Relaxed structures from a DFT study of these cases:
- a C vacancy with added 4 H near the interface of SiO2 on the polar faces of 4H-SiC
- a C vacancy near the interface of SiO2 on the polar faces of 4H-SiC

They can include metastable forms and reference structures, such as a clean host or a free molecule. Learned potentials proposed many of the starting structures, and made any amorphous part.

A periodic cell (C90H12O63Si120, charge +1, net moment 1 μB), relaxed in r2SCAN:
285
Lattice="11.0972 0 0 -0.4268 11.089 0 -0.8096 0.6209 25.9901" pbc="T T T"
C 4.066 4.633 0.487
C 4.933 1.633 0.626
C 3.178 7.623 0.605
C 10.856 0.105 0.739
C 7.967 1.036 0.708
C 1.889 2.379 0.734
C 0.974 5.296 0.701
C 6.167 6.86 0.677
C 8.284 9.021 0.681
C 2.322 10.557 0.732
C 10.017 3.046 0.761
C 7.037 3.886 0.752
C 9.191 6.061 0.788
C 0.189 8.285 0.78
C 5.309 9.812 0.76
Si 2.76 5.855 1.146
Si 3.628 2.898 1.209
Si 7.039 10.317 1.243
Si 6.598 2.171 1.319
Si 5.743 5.129 1.269
Si 7.858 7.321 1.332
Si 4.884 8.082 1.308
Si 1.901 8.817 1.317
Si 4.037 11.04 1.334
Si 1.463 0.657 1.352
Si 0.606 3.574 1.358
Si 8.741 4.313 1.364
Si -0.22 6.586 1.415
Si 9.988 9.496 1.356
Si 9.639 1.359 1.469
C 3.624 2.897 3.138
C 2.755 5.843 3.102
C 1.473 0.664 3.235
C 6.603 2.147 3.208
C 0.621 3.605 3.237
C 8.742 4.356 3.238
C 5.736 5.109 3.171
C 7.883 7.314 3.217
C 4.887 8.065 3.194
C 1.909 8.802 3.208
C 10.007 9.517 3.241
C 7.043 10.305 3.167
C 4.041 11.03 3.215
C 9.611 1.382 3.306
C -0.216 6.569 3.268
Si 6.178 0.423 3.829
Si 3.188 1.175 3.825
Si 5.316 3.386 3.811
Si 2.341 4.128 3.79
Si 7.443 5.591 3.836
Si 4.454 6.337 3.803
Si 1.502 7.072 3.832
Si 6.597 8.568 3.818
Si 3.611 9.298 3.834
Si 0.217 1.892 3.899
Si 8.311 2.631 3.858
Si 10.45 4.842 3.871
Si 9.587 7.803 3.873
Si 0.625 10.025 3.861
Si 8.732 10.748 3.879
C 6.18 0.411 5.722
C 3.19 1.168 5.728
C 8.32 2.632 5.734
C 5.322 3.379 5.711
C 2.34 4.132 5.697
C 7.448 5.592 5.733
C 4.461 6.336 5.713
C 1.498 7.072 5.731
C 6.597 8.562 5.723
C 3.612 9.286 5.725
C 0.212 1.894 5.778
C 10.449 4.849 5.753
C 9.591 7.805 5.758
C 0.63 10.028 5.76
C 8.732 10.752 5.765
Si 6.615 2.139 6.32
Si 3.606 2.903 6.329
Si 5.737 5.103 6.349
Si 4.041 11.003 6.334
Si 1.493 0.666 6.39
Si 9.591 1.393 6.372
Si 0.646 3.628 6.366
Si 8.737 4.358 6.359
Si 2.768 5.842 6.366
Si -0.209 6.576 6.361
Si 7.872 7.323 6.355
Si 4.892 8.059 6.357
Si 1.914 8.793 6.375
Si 10.019 9.53 6.389
Si 7.023 10.275 6.383
C 6.619 2.133 8.191
C 3.601 2.906 8.213
C 0.653 3.63 8.25
C 8.738 4.356 8.24
C 5.733 5.104 8.243
C -0.207 6.583 8.241
C 7.867 7.331 8.235
C 4.037 10.994 8.22
C 1.493 0.672 8.289
C 9.588 1.393 8.251
C 2.764 5.841 8.269
C 4.892 8.06 8.258
C 1.915 8.796 8.27
C 10.018 9.537 8.277
C 7.019 10.282 8.284
Si 4.893 1.653 8.694
Si 7.004 3.848 8.836
Si 9.17 6.111 8.828
Si 7.884 0.922 8.912
Si 1.926 2.406 8.92
Si 10.05 3.108 8.85
Si 4.035 4.602 8.914
Si 1.06 5.347 8.909
Si 6.171 6.825 8.891
Si 3.195 7.562 8.915
Si 0.207 8.301 8.9
Si 8.304 9.045 8.905
Si 5.312 9.782 8.917
Si 2.348 10.519 8.911
Si -0.65 11.267 8.909
H 4.885 1.684 10.141
C 10.061 3.099 10.716
C 7.002 3.834 10.695
C 9.166 6.12 10.68
C 7.905 0.929 10.83
C 1.914 2.43 10.833
C 4.024 4.618 10.828
C 1.052 5.35 10.822
C 6.171 6.818 10.791
C 3.194 7.567 10.825
C 0.196 8.296 10.792
C 8.301 9.046 10.801
C 5.309 9.768 10.828
C 2.34 10.508 10.805
C -0.648 11.277 10.803
Si 8.74 4.359 11.124
Si 1.492 0.684 11.422
Si 5.769 5.081 11.407
Si -0.257 6.568 11.41
Si 7.883 7.3 11.402
Si 1.896 8.793 11.435
Si 10.018 9.548 11.409
H 5.6 0.98 11.512
Si 9.61 1.432 11.47
Si 0.604 3.636 11.471
Si 2.756 5.854 11.472
Si 4.901 8.046 11.48
Si 7.023 10.283 11.453
H 3.946 1.376 11.554
Si 6.698 2.188 11.604
H 5.125 2.615 11.561
Si 4.006 10.917 11.624
Si 3.547 2.969 11.651
C 8.748 4.328 12.852
C 1.499 0.681 13.281
C 5.822 5.068 13.293
C -0.279 6.539 13.309
C 7.908 7.269 13.296
C 1.884 8.794 13.312
C 10.025 9.561 13.277
C 7.027 10.277 13.341
C 9.605 1.452 13.448
C 0.572 3.631 13.424
C 2.782 5.859 13.381
C 4.923 8.043 13.424
C 6.676 2.177 13.517
C 4.022 10.933 13.517
C 3.567 2.949 13.585
Si 7.648 5.438 13.825
Si 10.207 4.805 13.874
Si 1.422 7.077 13.923
Si 9.6 7.82 13.869
Si 0.626 10.048 13.908
Si 6.186 0.408 14.036
Si 3.17 1.142 14.028
Si 0.242 1.876 14.014
Si 8.394 2.888 13.961
Si 5.366 3.418 14.041
Si 4.555 6.291 13.952
Si 6.666 8.522 13.983
Si 8.738 10.777 13.952
Si 2.23 4.214 14.113
Si 3.555 9.188 14.099
C 8.759 4.437 15.183
H 1.26 7.148 15.37
O 9.539 7.951 15.498
O 6.071 0.377 15.646
O 4.776 6.165 15.582
O 6.988 8.561 15.613
O 0.665 10.217 15.553
O 8.736 10.517 15.582
O 2.953 1.018 15.653
O 0.435 1.666 15.672
O 5.545 3.651 15.663
O 1.924 4.52 15.709
O 3.306 8.892 15.698
Si 8.484 9.008 16.158
Si 1.52 0.544 16.263
H 8.751 4.497 16.268
Si 5.17 4.935 16.578
H 10.413 1.797 17.127
Si 6.228 0.73 17.201
Si 2.364 5.133 17.154
O 2.409 6.747 17.165
Si 3.066 8.232 17.174
O 7.452 1.775 17.331
O 3.849 4.563 17.431
O 6.243 5.322 17.713
O 8.738 8.956 17.726
O 4.887 1.447 17.777
O 4.536 8.166 17.828
O 6.084 10.396 17.935
O 1.203 11.51 17.86
O 10.018 1.546 17.973
O 2.086 9.117 18.107
Si 8.603 2.161 18.399
O 1.475 4.558 18.373
O 8.709 3.784 18.52
O 8.943 6.484 18.717
Si 5.567 9.053 18.689
Si 8.381 7.986 18.968
Si 1.466 10.336 18.977
O 6.771 8.054 19.092
Si 4.559 2.208 19.175
O 2.994 2.587 19.307
Si 5.878 5.043 19.31
O 5.488 3.482 19.433
Si 8.701 5.078 19.5
Si 1.878 3.678 19.69
O 0.045 10.027 19.664
O 8.153 1.459 19.787
H 4.824 5.921 19.809
O 4.821 9.533 20.023
O 0.531 2.965 20.241
O 7.235 5.224 20.174
O 2.487 10.684 20.205
O 4.974 1.153 20.319
O 9.04 8.592 20.299
O 9.816 4.865 20.642
Si 4.043 10.761 20.702
Si 10.079 9.703 20.834
O 2.433 4.638 20.902
Si 8.659 1.175 21.289
Si -0.52 3.599 21.314
O 9.244 10.996 21.33
O 9.502 2.487 21.746
O 1.053 6.707 21.745
O -0.229 9.043 22.087
O 7.342 0.933 22.218
Si 1.643 5.256 22.181
O 4.505 10.665 22.253
O 0.399 4.233 22.516
Si 0.195 7.646 22.747
Si 5.62 11.523 23.073
O 9.963 6.803 23.185
O 2.524 5.533 23.514
O 5.232 1.577 23.841
O 1.14 7.917 24.043
O 8.831 4.462 24.083
O 4.096 3.703 24.202
O 2.62 1.583 24.346
O 9.779 2.032 24.305
O 5.09 5.984 24.296
O 3.943 8.177 24.25
O 6.689 8.241 24.258
O 2.398 10.113 24.315
O 8.714 10.371 24.314
O 6.162 10.65 24.311
O 0.004 11.229 24.311
Si 9.592 5.878 24.445
Si 3.682 5.181 24.589
Si 4.07 2.208 24.731
Si 2.448 8.558 24.743
Si 5.33 7.51 24.795
Si 7.324 9.665 24.815
Si 1.504 11.314 24.876
Si 9.639 11.621 24.862
Si 8.804 3.12 25.021
O 7.455 2.133 25.305
O -0.094 5.669 25.269
O 8.558 6.768 25.339
H 0.998 3.012 25.629
H 6.26 4.496 25.647
H -0.643 8.857 25.674
H 4.467 10.441 25.657

A periodic cell (C90H12O63Si120, charge +1, net moment 1 μB), relaxed in r2SCAN:
285
Lattice="11.0972 0 0 -0.4268 11.089 0 -0.8096 0.6209 25.9901" pbc="T T T"
C 4.069 4.632 0.49
C 4.936 1.631 0.628
C 3.179 7.621 0.608
C 10.857 0.104 0.742
C 7.968 1.034 0.714
C 1.891 2.377 0.737
C 0.978 5.297 0.707
C 6.167 6.858 0.679
C 8.285 9.019 0.684
C 2.324 10.554 0.735
C 10.018 3.045 0.764
C 7.04 3.885 0.755
C 9.191 6.061 0.797
C 0.19 8.283 0.783
C 5.311 9.81 0.763
Si 2.761 5.851 1.144
Si 3.631 2.895 1.208
Si 7.042 10.314 1.243
Si 6.603 2.17 1.318
Si 5.747 5.127 1.269
Si 7.861 7.315 1.332
Si 4.886 8.079 1.308
Si 1.902 8.813 1.317
Si 4.04 11.037 1.333
Si 1.464 0.655 1.351
Si 0.609 3.574 1.356
Si 8.745 4.312 1.366
Si -0.218 6.58 1.414
Si 9.991 9.493 1.355
Si 9.641 1.358 1.47
C 3.625 2.895 3.14
C 2.757 5.842 3.104
C 1.474 0.662 3.236
C 6.604 2.146 3.211
C 0.622 3.604 3.239
C 8.743 4.354 3.242
C 5.737 5.108 3.174
C 7.884 7.314 3.22
C 4.888 8.064 3.196
C 1.91 8.8 3.21
C 10.008 9.515 3.243
C 7.044 10.304 3.17
C 4.043 11.028 3.218
C 9.611 1.381 3.309
C -0.214 6.568 3.272
Si 6.183 0.422 3.825
Si 3.189 1.172 3.82
Si 5.318 3.384 3.808
Si 2.341 4.128 3.784
Si 7.445 5.59 3.834
Si 4.456 6.334 3.8
Si 1.504 7.068 3.83
Si 6.6 8.565 3.815
Si 3.613 9.294 3.83
Si 0.219 1.891 3.896
Si 8.312 2.629 3.858
Si 10.452 4.841 3.869
Si 9.589 7.8 3.87
Si 0.627 10.021 3.858
Si 8.735 10.745 3.876
C 6.184 0.411 5.725
C 3.192 1.166 5.727
C 8.318 2.631 5.742
C 5.321 3.377 5.715
C 2.336 4.135 5.696
C 7.448 5.591 5.735
C 4.461 6.335 5.714
C 1.501 7.071 5.736
C 6.599 8.56 5.724
C 3.614 9.283 5.727
C 0.213 1.894 5.779
C 10.449 4.849 5.755
C 9.592 7.804 5.76
C 0.632 10.026 5.763
C 8.734 10.751 5.766
Si 6.613 2.139 6.319
Si 3.6 2.906 6.311
Si 5.736 5.105 6.344
Si 4.044 11.001 6.319
Si 1.492 0.665 6.386
Si 9.593 1.391 6.368
Si 0.643 3.629 6.361
Si 8.738 4.361 6.354
Si 2.769 5.842 6.365
Si -0.208 6.577 6.358
Si 7.873 7.323 6.351
Si 4.894 8.056 6.352
Si 1.916 8.794 6.374
Si 10.02 9.528 6.386
Si 7.026 10.272 6.377
C 9.59 1.391 8.25
C 6.609 2.13 8.215
C 3.588 2.906 8.203
C 0.648 3.632 8.248
C 8.741 4.357 8.24
C 5.731 5.101 8.243
C -0.203 6.584 8.242
C 7.87 7.328 8.236
C 4.045 10.982 8.22
C 1.496 0.671 8.291
C 2.768 5.835 8.278
C 4.896 8.054 8.258
C 1.922 8.797 8.277
C 10.023 9.535 8.278
C 7.026 10.277 8.283
Si 4.872 1.649 8.631
Si 10.046 3.108 8.843
Si 7.009 3.861 8.825
Si 9.174 6.115 8.824
Si 7.891 0.913 8.904
Si 1.908 2.409 8.914
Si 4.036 4.594 8.907
Si 1.058 5.348 8.906
Si 6.173 6.822 8.887
Si 3.199 7.559 8.913
Si 0.211 8.303 8.898
Si 8.31 9.04 8.901
Si 5.324 9.77 8.909
Si 2.352 10.524 8.907
Si -0.649 11.264 8.904
H 4.665 1.727 10.111
H 5.502 2.209 10.672
C 10.044 3.098 10.711
C 7.019 3.862 10.692
C 9.181 6.127 10.679
C 7.937 0.905 10.827
C 1.852 2.435 10.835
C 4.041 4.562 10.843
C 1.052 5.348 10.825
C 6.177 6.798 10.792
C 3.205 7.554 10.829
C 0.215 8.306 10.794
C 8.313 9.035 10.801
C 5.337 9.727 10.823
C 2.382 10.547 10.811
C -0.634 11.267 10.802
Si 8.766 4.371 11.12
Si 1.492 0.683 11.426
Si 5.774 5.069 11.416
Si -0.243 6.576 11.41
Si 7.892 7.292 11.4
Si 1.915 8.798 11.436
Si 10.029 9.541 11.407
H 5.533 0.951 11.478
Si 9.636 1.417 11.462
Si 0.57 3.641 11.469
Si 2.757 5.839 11.477
Si 4.915 8.017 11.482
Si 7.044 10.26 11.452
H 4.089 1.656 11.579
Si 6.813 2.185 11.562
Si 4.058 10.855 11.611
Si 3.415 2.987 11.68
C 8.736 4.339 12.847
C 1.49 0.685 13.284
C 5.813 5.076 13.295
C -0.283 6.543 13.313
C 7.904 7.27 13.297
C 1.884 8.802 13.31
C 10.022 9.562 13.277
C 7.024 10.277 13.34
C 9.593 1.453 13.447
C 6.631 2.181 13.45
C 0.553 3.636 13.43
C 2.774 5.862 13.386
C 4.92 8.045 13.428
C 4.017 10.946 13.495
C 3.535 2.966 13.603
Si 7.637 5.443 13.824
Si 8.38 2.891 13.939
Si 10.195 4.809 13.876
Si 1.417 7.084 13.922
Si 9.597 7.822 13.87
Si 0.62 10.05 13.909
Si 6.18 0.411 14.015
Si 3.158 1.144 14.028
Si 0.232 1.88 14.018
Si 5.344 3.427 14.021
Si 4.548 6.294 13.955
Si 6.664 8.521 13.985
Si 8.736 10.776 13.951
Si 2.203 4.229 14.13
Si 3.551 9.19 14.095
C 8.731 4.429 15.178
H 1.264 7.165 15.37
O 9.536 7.952 15.499
O 6.073 0.425 15.624
O 5.542 3.637 15.643
O 4.773 6.157 15.581
O 6.987 8.564 15.614
O 0.659 10.216 15.554
O 8.733 10.52 15.58
O 2.954 1.004 15.651
O 0.437 1.668 15.674
O 1.884 4.54 15.719
O 3.309 8.905 15.694
Si 8.483 9.01 16.16
Si 1.516 0.541 16.266
H 8.715 4.473 16.264
Si 5.164 4.917 16.569
H 10.416 1.809 17.134
Si 6.227 0.746 17.19
Si 2.356 5.14 17.16
O 2.418 6.753 17.164
Si 3.071 8.239 17.173
O 7.455 1.784 17.329
O 3.837 4.544 17.408
O 6.237 5.305 17.701
O 8.744 8.961 17.726
O 4.888 1.46 17.772
O 4.544 8.169 17.815
O 6.079 10.402 17.904
O 1.201 11.509 17.862
O 10.019 1.549 17.976
O 2.093 9.124 18.105
Si 8.604 2.165 18.405
O 1.475 4.574 18.387
O 8.708 3.788 18.523
O 8.941 6.488 18.716
Si 5.57 9.063 18.674
Si 8.383 7.992 18.969
Si 1.466 10.336 18.981
O 6.772 8.066 19.081
Si 4.551 2.213 19.175
O 2.985 2.589 19.3
Si 5.873 5.046 19.304
O 5.475 3.489 19.439
Si 8.7 5.083 19.503
Si 1.875 3.683 19.698
O 0.046 10.019 19.663
O 8.151 1.457 19.787
H 4.819 5.934 19.787
O 4.821 9.547 20.004
O 0.524 2.973 20.241
O 7.229 5.232 20.167
O 2.486 10.684 20.209
O 4.968 1.157 20.316
O 9.037 8.596 20.301
O 9.81 4.87 20.647
Si 4.043 10.765 20.701
Si 10.081 9.702 20.838
O 2.437 4.635 20.912
Si 8.659 1.174 21.291
Si -0.525 3.605 21.319
O 9.25 11.001 21.327
O 9.496 2.492 21.744
O 1.053 6.704 21.749
O -0.228 9.039 22.087
O 7.342 0.928 22.216
Si 1.644 5.255 22.19
O 4.512 10.661 22.248
O 0.398 4.233 22.519
Si 0.195 7.643 22.753
Si 5.621 11.52 23.076
O 9.964 6.801 23.19
O 2.526 5.531 23.519
O 5.228 1.575 23.835
O 1.142 7.916 24.046
O 8.833 4.46 24.084
O 4.098 3.701 24.203
O 2.621 1.581 24.348
O 9.78 2.031 24.305
O 5.091 5.983 24.297
O 3.944 8.175 24.251
O 6.687 8.242 24.257
O 2.398 10.112 24.315
O 8.714 10.372 24.314
O 6.164 10.651 24.314
O 0.005 11.228 24.313
Si 9.593 5.877 24.454
Si 3.684 5.179 24.595
Si 4.071 2.207 24.734
Si 2.45 8.557 24.747
Si 5.331 7.509 24.798
Si 7.325 9.664 24.819
Si 1.505 11.313 24.88
Si 9.639 11.621 24.866
Si 8.805 3.119 25.024
O 7.456 2.133 25.307
O -0.091 5.659 25.269
O 8.554 6.765 25.34
H 1 3.01 25.631
H 6.263 4.497 25.65
H -0.642 8.856 25.678
H 4.469 10.439 25.66

A periodic cell (C90H12O63Si120), relaxed in r2SCAN:
285
Lattice="11.0972 0 0 -0.4268 11.089 0 -0.8096 0.6209 25.9901" pbc="T T T"
C 4.07 4.623 0.489
C 4.936 1.624 0.628
C 3.181 7.611 0.607
C 10.859 0.095 0.741
C 7.97 1.024 0.712
C 1.893 2.368 0.737
C 0.98 5.287 0.707
C 6.169 6.848 0.676
C 8.287 9.01 0.68
C 2.325 10.545 0.735
C 10.022 3.037 0.762
C 7.043 3.875 0.75
C 9.192 6.051 0.796
C 0.192 8.273 0.78
C 5.312 9.801 0.76
Si 2.762 5.841 1.149
Si 3.632 2.886 1.214
Si 7.044 10.305 1.246
Si 6.605 2.16 1.32
Si 5.75 5.116 1.27
Si 7.864 7.305 1.331
Si 4.888 8.069 1.309
Si 1.903 8.803 1.319
Si 4.042 11.028 1.336
Si 1.467 0.646 1.355
Si 0.612 3.564 1.361
Si 8.747 4.303 1.368
Si -0.216 6.571 1.416
Si 9.993 9.483 1.355
Si 9.643 1.349 1.471
C 3.627 2.885 3.14
C 2.758 5.831 3.101
C 1.477 0.653 3.237
C 6.607 2.137 3.207
C 0.625 3.595 3.239
C 8.746 4.344 3.24
C 5.741 5.096 3.168
C 7.888 7.303 3.214
C 4.891 8.053 3.192
C 1.913 8.79 3.208
C 10.013 9.506 3.238
C 7.048 10.295 3.166
C 4.045 11.019 3.215
C 9.615 1.374 3.305
C -0.21 6.559 3.271
Si 6.184 0.413 3.828
Si 3.193 1.161 3.829
Si 5.32 3.373 3.812
Si 2.344 4.117 3.792
Si 7.448 5.58 3.836
Si 4.458 6.32 3.797
Si 1.508 7.06 3.836
Si 6.604 8.555 3.813
Si 3.616 9.285 3.833
Si 0.222 1.882 3.901
Si 8.314 2.62 3.861
Si 10.455 4.832 3.873
Si 9.593 7.791 3.872
Si 0.631 10.012 3.862
Si 8.741 10.738 3.874
C 6.187 0.401 5.72
C 3.196 1.154 5.731
C 8.319 2.623 5.74
C 5.322 3.365 5.71
C 2.341 4.122 5.697
C 7.45 5.582 5.731
C 4.464 6.315 5.7
C 1.506 7.064 5.738
C 6.604 8.549 5.713
C 3.62 9.274 5.723
C 0.215 1.887 5.78
C 10.453 4.843 5.753
C 9.597 7.797 5.757
C 0.637 10.018 5.761
C 8.745 10.745 5.754
Si 6.611 2.129 6.327
Si 3.605 2.892 6.33
Si 5.738 5.088 6.347
Si 4.897 8.033 6.335
Si 4.05 10.989 6.338
Si 1.496 0.658 6.393
Si 9.593 1.386 6.373
Si 0.646 3.622 6.368
Si 8.74 4.353 6.359
Si 2.774 5.829 6.37
Si -0.203 6.571 6.364
Si 7.876 7.313 6.351
Si 1.924 8.789 6.382
Si 10.026 9.521 6.387
Si 7.039 10.265 6.362
C 6.611 2.125 8.205
C 3.594 2.888 8.209
C 0.649 3.628 8.249
C 8.744 4.353 8.237
C 5.734 5.08 8.239
C -0.197 6.583 8.242
C 7.875 7.32 8.231
C 4.902 8.018 8.218
C 7.049 10.27 8.248
C 4.062 10.968 8.23
C 1.496 0.667 8.291
C 9.586 1.388 8.252
C 2.773 5.825 8.276
C 1.932 8.8 8.284
C 10.031 9.531 8.275
Si 4.883 1.638 8.704
Si 10.045 3.108 8.85
Si 7.013 3.844 8.838
Si 9.18 6.11 8.827
Si 5.361 9.721 8.841
Si 7.876 0.913 8.902
Si 1.912 2.406 8.924
Si 4.038 4.574 8.926
Si 1.063 5.344 8.91
Si 6.177 6.796 8.88
Si 3.208 7.551 8.909
Si 0.221 8.304 8.904
Si 8.318 9.036 8.896
Si 2.362 10.535 8.924
Si -0.653 11.264 8.906
H 4.732 1.668 10.158
C 10.042 3.108 10.715
C 7.04 3.856 10.691
C 9.192 6.135 10.679
C 5.466 9.574 10.705
C 7.861 0.931 10.824
C 1.852 2.439 10.834
C 4.028 4.538 10.848
C 1.054 5.355 10.824
C 6.189 6.755 10.784
C 3.213 7.557 10.822
C 0.228 8.32 10.797
C 8.319 9.039 10.796
C 2.344 10.577 10.831
C -0.686 11.279 10.805
H 4.585 10.133 10.976
Si 8.757 4.38 11.123
Si 1.427 0.714 11.429
H 5.519 0.737 11.444
Si 5.774 5.04 11.403
Si -0.236 6.588 11.406
Si 7.892 7.289 11.392
Si 1.936 8.825 11.437
Si 10.026 9.544 11.407
Si 7.038 10.268 11.439
Si 9.58 1.442 11.46
H 5.22 2.547 11.519
Si 0.585 3.647 11.468
Si 2.77 5.821 11.467
Si 4.939 7.969 11.457
Si 6.717 2.237 11.587
Si 3.515 2.824 11.684
Si 4.086 0.457 11.81
C 8.741 4.355 12.853
C 1.472 0.716 13.309
C 5.812 5.085 13.296
C -0.282 6.563 13.311
C 7.899 7.286 13.291
C 1.877 8.829 13.31
C 10.012 9.579 13.279
C 6.997 10.293 13.33
C 9.575 1.469 13.439
C 0.553 3.653 13.433
C 2.772 5.883 13.378
C 4.912 8.069 13.407
C 6.66 2.199 13.51
C 3.543 2.992 13.643
C 3.962 11.025 13.594
Si 7.637 5.457 13.821
Si 10.199 4.828 13.874
Si 4.544 6.313 13.942
Si 1.421 7.106 13.911
Si 9.592 7.836 13.864
Si 0.611 10.074 13.913
Si 8.714 10.793 13.942
Si 6.164 0.44 14.029
Si 0.201 1.902 14.017
Si 8.38 2.909 13.952
Si 5.351 3.442 14.048
Si 6.652 8.537 13.969
Si 3.122 1.217 14.131
Si 2.213 4.249 14.117
Si 3.543 9.237 14.072
C 8.746 4.455 15.183
H 1.266 7.186 15.359
O 9.524 7.965 15.498
O 6.098 0.391 15.647
O 4.764 6.188 15.577
O 6.971 8.572 15.605
O 0.646 10.235 15.565
O 8.714 10.53 15.576
O 2.868 1.104 15.745
O 0.348 1.673 15.684
O 5.554 3.673 15.674
O 1.878 4.571 15.713
O 3.309 8.925 15.68
Si 8.464 9.019 16.149
Si 1.438 0.568 16.296
H 8.734 4.511 16.269
Si 5.157 4.959 16.572
H 10.357 1.81 17.108
Si 2.346 5.172 17.148
Si 6.221 0.75 17.198
O 2.402 6.786 17.171
Si 3.064 8.268 17.152
O 7.431 1.806 17.348
O 3.829 4.587 17.416
O 6.219 5.352 17.719
O 8.713 8.967 17.722
O 4.874 1.461 17.771
O 4.533 8.193 17.81
O 1.54 0.432 17.894
O 6.078 10.423 17.947
O 9.998 1.582 17.978
O 2.098 9.163 18.095
Si 8.582 2.185 18.414
O 1.466 4.603 18.38
O 8.681 3.806 18.546
O 8.919 6.503 18.733
Si 5.55 9.078 18.685
Si 8.356 8.007 18.97
Si 1.442 10.345 18.985
O 6.746 8.077 19.102
Si 4.536 2.227 19.163
O 2.97 2.606 19.287
Si 5.849 5.066 19.31
O 5.461 3.503 19.43
Si 8.672 5.1 19.521
Si 1.863 3.704 19.681
O 0.038 9.984 19.68
O 8.143 1.469 19.798
H 4.792 5.939 19.811
O 4.785 9.553 20.012
O 0.51 3 20.228
O 7.201 5.249 20.185
O 2.459 10.709 20.215
O 4.946 1.176 20.314
O 9.004 8.61 20.308
O 9.786 4.887 20.665
Si 4.019 10.784 20.701
Si 10.063 9.698 20.849
O 2.432 4.644 20.905
Si 8.657 1.183 21.296
Si -0.534 3.62 21.317
O 9.25 11.011 21.333
O 9.497 2.499 21.748
O 1.049 6.711 21.748
O -0.256 9.033 22.104
O 7.34 0.935 22.222
Si 1.644 5.261 22.186
O 4.498 10.682 22.246
O 0.396 4.24 22.515
Si 0.187 7.639 22.759
Si 5.618 11.523 23.078
O 9.962 6.787 23.191
O 2.527 5.534 23.515
O 5.235 1.578 23.847
O 1.138 7.911 24.048
O 8.837 4.447 24.081
O 4.081 3.693 24.197
O 3.943 8.164 24.249
O 2.624 1.567 24.345
O 9.787 2.022 24.303
O 5.089 5.973 24.294
O 6.686 8.233 24.254
O 2.398 10.101 24.314
O 8.711 10.367 24.311
O 6.16 10.637 24.303
O 0.006 11.215 24.313
Si 9.593 5.863 24.456
Si 3.68 5.173 24.596
Si 4.068 2.202 24.739
Si 2.449 8.547 24.75
Si 5.331 7.498 24.798
Si 7.323 9.656 24.818
Si 1.506 11.301 24.883
Si 9.642 11.611 24.867
Si 8.811 3.108 25.026
O 7.465 2.12 25.304
O -0.089 5.651 25.268
O 8.552 6.751 25.338
H 1.001 3 25.631
H 6.269 4.486 25.646
H -0.639 8.845 25.675
H 4.47 10.431 25.658
